Calculated properties

Zn3GaAlSe6 (R3), Ni on Zn's site | r2SCAN with HSE06 band edges | emission FWHM at 300 K for hole capture in charge state -1 0.26 eV
(01-12)-oriented Al7GaO12 surface (R-3), terminated by a half layer of O, with 4 O and 4 Al beneath, from the bulk band edges | r2SCAN meta-GGA | IP 8.78 eV
(011)-oriented VAg2BaS4 surface (I222), terminated by a half layer of Ba, with S beneath | r2SCAN meta-GGA | average surface stress (fxx + fyy)/2 (positive in tension) 0.2 N/m
4H-SiC (P6_3mc), O at an interstitial site | HSE06 hybrid DFT (remark: further charges may be stable) | ε(0/2-) − Ev 2.49 eV | Ec − ε(0/2-) 0.65 eV